DFT results

r²SCAN+rVV10 predicts that As3 Mo3 Rb2 (P-6m2) has a highest plasma frequency of any direction of 2.56 eV.